Calculated properties

GaZnHfMg (Pmmm, orthorhombic), under biaxial strain of +2.25% in the (010) plane / r2SCAN+SOC / atomic volume: 17.8 A^3/atom
Mg4TeSe3 (Pm-3m, cubic), under biaxial strain of -2% in the (111) plane / HISS / theoretical bandgap: 2.36 eV